{"compound": "amorphous InGaZnO_x (In/Ga/Zn molar ratio 10/1/1)", "system": "O atom (bonded to 3 In at 2.06 to 2.14 Å), defect-free, quenched sample 7", "method": "r2SCAN with semicore states", "remark": "such values missed their lab check; a learned potential made the glass", "¹⁷O quadrupolar coupling constant C_Q [MHz]": -3.80}
{"compound": "Mo", "space_group": "Im3̄m", "system": "interstitial H-H pair, 108-site supercell, 3.14 Å apart, sharing no host neighbours, each H beside 4 Mo", "method": "PBEsol on rescaled r2SCAN geometries", "remark": "not checked against measurements", "E_bind (> 0 attractive, < 0 repulsive) [eV]": 0.022}
{"compound": "amorphous InGaZnO_x (In/Ga/Zn molar ratio 3/2/1)", "system": "O atom (bonded to 1 In, 2 Ga and 1 Zn; 2.28 Å from the defect) at an O vacancy holding one H (charge +1; as H on metal; the missing O was bonded to 1 In, 2 Ga and 1 Zn; nearest metals Ga at 1.8 Å, In at 2.0 Å, Ga at 2.6 Å, Zn at 3.1 Å and Ga at 3.2 Å)", "method": "LAK on r2SCAN geometries", "remark": "such values missed their lab check; a learned potential made the glass", "¹⁷O quadrupolar coupling constant C_Q [MHz]": 1.98}
{"compound": "gaseous Fe(dmbd)(CO)3⁺", "system": "doublet, cation of: tricarbonyl(2,3-dimethylbutadiene)iron", "method": "B2GP-PLYP-D3(BJ)//ωB97X-D3(BJ)", "electronic energy of the S = 3/2 state relative to the S = 1/2 state [eV]": 1.31}
{"compound": "α-cristobalite SiO₂(101) slab with 4.9 single Si–OH groups per square nanometer of surface", "system": "reaction Al-O-H* + SiMe3(NMe2) → Al-O-SiMe3* + HNMe2 (next cycle's ligand exchange; following O-H* + AlMe3 → O-AlMe2* + CH4 and then O-AlMe2* + H2O → O-AlMe(OH)* + CH4 and then O-AlMe(OH)* + H2O → O-Al(OH)2* + CH4; the grafted Al is bonded to one O and one OH of the surface), 1.63 nm² cell", "method": "rev-vdW-DF2//r2SCAN+rVV10", "remark": "r2SCAN+rVV10 missed its lab check on barriers; a higher saddle may lie on the way; the barrier may be largely the molecule's release from another site; the saddle covers only a later part of the step; the starting surface has a lower form", "activation energy from the adsorbed state [eV]": 1.12, "saddle-point energy relative to the reactant asymptote [eV]": -0.03}
{"compound": "reaction Ru(EtCp)(dmpd)* + O* → Ru(cyclo[C(CH2CH3)CCHCHCH])(dmpd)* + OH* on Ru(10-15)", "system": "dmpd: 2,4-dimethylpentadienyl", "method": "rev-vdW-DF2", "remark": "the barrier may be far too high, as the path may not begin at the reactant's lowest pose", "zero-point vibrational energy correction to the forward reaction barrier [eV]": -0.23}
{"compound": "S substituting for Si at the (101) twin boundary in C54 TiSi₂", "system": "2.49 solute atoms per nm², with a the shortest axis and c the longest", "method": "PBEsol + Landauer transport", "remark": "the same calculation in r2SCAN missed its lab check on pure metals' clean boundaries; the solute hardly binds there; the solute's site lies off the boundary plane; may not be converged", "change in specific resistance relative to the clean grain boundary [fΩ m²]": 0.407, "RA product [fΩ m²]": 1.38, "mean electron reflectance [%]": 46.9, "Landauer conductance per unit area [×10¹⁵ S/m²]": 0.3410}
{"compound": "H_O (one H on an O site) in amorphous In-W-Zn oxide with In:W:Zn = 3:1:2", "method": "HSE06", "remark": "a learned potential made the glass; not checked against measurements", "SD over sites of the vacancy-filling reaction energy per H atom, H₂ gas as source, charge 0 before and +1 after filling, EF = E_CBM [eV]": 0.30, "SD over sites of the vacancy-filling reaction energy per H atom, H₂ gas as source, charge +2 before and +1 after filling, EF = E_CBM [eV]": 0.56}
{"compound": "one O2 molecule on free-standing monolayer h-BN with a 13-atom hole (the three rings about one B) whose 9 rim atoms each carry one H", "system": "in its physisorption well", "method": "HSE06-D3(BJ) on r2SCAN+rVV10 geometries", "total spin moment Ms [μB]": 2, "calculated E_LUMO − E_HOMO at Γ (92 sheet atoms per periodic cell) [eV]": 2.22}
{"compound": "free-standing (100) slab of cubic (Fm-3m) ZrO₂ with 6 cation layers", "system": "with 1 H2O taken up on each face per 26 Å² cell", "method": "r2SCAN+rVV10", "remark": "not checked against measurements; the film left that phase as it relaxed, and what it became depends on the search", "excess stress per surface in the direction of the 5.08 Å cell edge (positive values tensile) [N/m]": -0.68, "excess stress per surface transverse to the 5.08 Å cell edge (positive values tensile) [N/m]": -0.13, "magnitude of the excess stress σxy per face (x along the 5.08 Å cell edge) [N/m]": 2.08}
{"compound": "theta-Al₂O₃", "system": "silicon–hydrogen complex (Si_Al–Hᵢ), charge 0, C1 symmetry, local vibrational mode: the 3rd highest of 3, a bend or wag of H across its bonds to Si and Al", "method": "PBEsol at r2SCAN's lattice", "harmonic vibrational wavenumber [cm^-1]": 1251}
{"compound": "OH-terminated amorphous InGaZnO₄ (6.9 OH nm⁻²)", "system": "O atom (in C2H7GaNO; bonded to H and Ga; accepting an H bond from O) of the adsorbed product of the step O-Ga(NMe2)2* + H2O → O-Ga(NMe2)(OH)* + HNMe2 (earlier: Ga(NMe2)3 monomer binds at O-H and loses NMe2 as HNMe2), coverage 0.86 per nm²", "method": "r2SCAN ΔSCF on r2SCAN+rVV10 geometries", "remark": "its lab check passed, but had no case like this; one small patch, and a learned potential made the glass; the surface is metastable, as it has a lower form; the product may have lower forms", "O 1s core ionization energy (relative to the vacuum level of the surface with no adsorbate, calibrated using one experimental peak) [eV]": 536.83, "O 1s chemical shift referenced to the substrate's own O 1s line [eV]": 2.28, "O 1s CLS in the initial-state approximation, relative to the substrate peak [eV]": 0.68, "final-state component of the O 1s CLS (referenced to the substrate line) [eV]": 1.60}
{"compound": "hydroxylated monoclinic HfO₂(1̄11), with 2.3 terminal OH, 2.3 bridging OH and 2.3 H₂O per nm²", "system": "reaction O-H* + Hf(NEtMe)4 → O-Hf(NEtMe)3* + HNEtMe (first ligand exchange), 1.31 nm² cell", "method": "rev-vdW-DF2//r2SCAN+rVV10", "remark": "r2SCAN+rVV10 missed its lab check on barriers; other bonds change too; the path ends above the lowest product, and the step's own rise may be far lower", "overall ΔE‡ including the desorption step (greatest rise from any state to any that follows it) [eV]": 0.81}
{"compound": "(2×1)-reconstructed Si(100) carrying one F on every dimer atom", "system": "etch step F(g) → F (on its neighbour Si), with the surface's Si-Si parted (the first reaction of F• near the Si-Si dimer bond of (*O)(*Si)(*SiF)SiF; O inserted in one of its back bonds), 1.18 nm² cell", "method": "r2SCAN+rVV10", "remark": "its electronic state is in doubt", "d(Si–F) of the new bond in the product [Å]": 1.62}
{"compound": "Ir(MeCp)(chd) adsorbed on Ir(211) precovered with 7.7 CO per nm²", "system": "1.82 nm² cell, chd: 1,3-cyclohexadiene", "method": "rev-vdW-DF2", "remark": "this method missed its lab check on clean surfaces; an adsorbate's ring lies on the surface, and has nearly left its metal", "chemisorption or physisorption energy (negative if bound) [eV]": -1.73}
{"compound": "bare MgO(100)", "system": "I atom (bonded to Si, and to Mg of the surface; one of 2 alike) of intact adsorbed SiH2I2, coverage 0.71 per nm²", "method": "r2SCAN ΔSCF on r2SCAN+rVV10 geometries", "remark": "not checked against measurements", "I 3d5/2 binding energy shift relative to I bonded to Si in gas-phase SiH₂I₂ [eV]": -2.76, "ΔBE_initial(I 3d5/2) vs. I bonded to Si in SiH₂I₂(g) [eV]": -1.65, "electronic relaxation part of the iodine 3d5/2 XPS shift, referenced to I attached to Si in SiH₂I₂ vapour [eV]": -1.11}